Within HSE06 ΔSCF on r2SCAN+rVV10 geometries, a surface O atom (bonded to Si, and to Mo of the adsorbate; 0.4 Å below the adsorbate-free surface's top heavy atom) beside the adsorbed product of the step O-H* + MoCl5 → O-MoCl4* + HCl on α-cristobalite SiO2(101) surface with 4.9 single silanol groups per nm² (at a coverage of 0.61/nm²) (remark: its lab check passed, but had no case like this; the product may have lower forms) is found to have an O 1s BE (vs. E_vac of the adsorbate-free surface, one-point calibration to experiment) of 538.61 eV and a XPS chemical shift of O 1s from the substrate component of 0.66 eV.
A surface O atom (bonded to 2 Hf, and to B of the adsorbate; 0.1 Å below the adsorbate-free surface's top heavy atom; one of 2 alike) beside reacted BCl3 (split into BCl2 (on Hf and O) and Cl (on Hf)) on bare m-HfO2(001) surface (at a coverage of 0.95/nm²) was studied in HSE06 ΔSCF on r2SCAN+rVV10 geometries (remark: its lab check passed, but had no case like this; the surface is metastable, as it has a lower form; other products may be lower), where its O 1s BE (vs. E_vac of the adsorbate-free surface, one-point calibration to experiment) equals 536.74 eV and its XPS chemical shift of O 1s from the substrate component equals 0.70 eV.